{"formula": "Ag2IBr", "sg": "R-3m", "xc": "r2SCAN+rVV10", "magnetization M [μ_B/atom]": 0.00}
{"formula": "CsAcO₂", "sg": "No. 164", "xc": "r2SCAN+rVV10", "magnetization M [μ_B/atom]": 0.00}